| Compound | Case | Theory | Remark | Initial-state chemical shift of the O 1s binding energy from its mean in the defect-free film [eV] | O 1s BE shift (initial state only, same atom, defective minus pristine) [eV] |
|---|---|---|---|---|---|
| a-InGaZnO4 (cooling rate 3 K/ps) | O atom (bonded to 2 In and 1 Ga; 2.97 Å from the defect) at interstitial H (charge -1; as a hydroxyl; nearest metals In at 2.3 Å, Ga at 2.5 Å, In at 2.5 Å, Ga at 2.8 Å and Zn at 3.0 Å) | r2SCAN | not checked against measurements; a learned potential made the glass; metals trap two of the electrons, and in HSE06 such forms are almost never as stable as charge +1; without the cell's charged background, about 0.2 eV higher per unit of positive charge; with the core hole its sign may differ | -0.23 | 0.05 |